First-principles data

ωB97M-V/SMD//B3LYP-D4 gives Si-Si cleavage by HF<sub>2</sub>⁻(aq) in silicon modeled as the Si(OH)<sub>3</sub>-Si(OH)<sub>3</sub> cluster (3 additional explicit H₂O, etchant at 1 mol L⁻¹, associative reaction path) (remark: this method missed its lab check) an electronic energy of the reactant complex relative to the separated reactants of -77.7 kJ/mol, an electronic energy of the first transition state relative to the separated reactants (Si-F forms) of -49.3 kJ/mol, an electronic energy of the first intermediate relative to the separated reactants (adduct) of -61.0 kJ/mol, an electronic energy of the second transition state relative to the separated reactants (Si-Si breaks) of -12.5 kJ/mol, an electronic energy of the second intermediate relative to the separated reactants (with the bond broken and a new group on the center) of -40.4 kJ/mol and an electronic energy of the third transition state relative to the separated reactants (H transfer) of -23.7 kJ/mol.